First-principles data

Within r2SCAN+rVV10, SiAs2S5 (space group R-3m) is found to have a net spin moment of 0.00 Bohr magnetons per atom.
Within r2SCAN+rVV10, Sc2CuO4 (space group P2_1/c) (remark: the magnetic order is undecided) is found to have a net spin moment of 0.14 Bohr magnetons per atom.
Within r2SCAN+rVV10, In2CoCuSe5 (space group P1) (remark: the magnetic order is undecided) is found to have a net spin moment of 0.01 Bohr magnetons per atom.
Cu4GeO4 (space group C2/m) was studied in r²SCAN (remark: the magnetic order is undecided), where its net spin moment equals 0.10 Bohr magnetons per atom.
Within r²SCAN, Ir2Si3 (space group Cmc2_1) is found to have a net spin moment of 0.00 Bohr magnetons per atom.
Within r²SCAN, Bi4InCuBa4 (space group P2_1) is found to have a net spin moment of 0.00 Bohr magnetons per atom.
Li5SiP3 (space group P21/c) was studied in HSE, where its net spin moment equals 0.00 Bohr magnetons per atom.
Sn6Rh2Ge (space group Pcca) was studied in r²SCAN, where its net spin moment equals 0.00 Bohr magnetons per atom.
Sc3CrC4 (space group Immm) was studied in r²SCAN, where its net spin moment equals 0.00 Bohr magnetons per atom.
Sn3UPm (space group P4/mmm) was studied in r²SCAN (remark: 4f moments left out; the magnetic order is undecided), where its net spin moment equals 0.00 Bohr magnetons per atom.
Within r²SCAN, PbSi6 (space group P2_1/m) is found to have a net spin moment of 0.00 Bohr magnetons per atom.
Within r2SCAN+rVV10, In3AsS6 (space group P-1) is found to have a net spin moment of 0.00 Bohr magnetons per atom.
Within r2SCAN+rVV10, KLiMg2Si4O10F2 (space group C2/m) is found to have a net spin moment of 0.00 Bohr magnetons per atom.
CuAt (space group F-43m) was studied in r²SCAN, where its net spin moment equals 0.00 Bohr magnetons per atom.
cervantite (SbO2) was studied in r²SCAN, where its net spin moment equals 0.00 Bohr magnetons per atom.
CaF2 (space group P-62m) was studied in r²SCAN, where its net spin moment equals 0.00 Bohr magnetons per atom.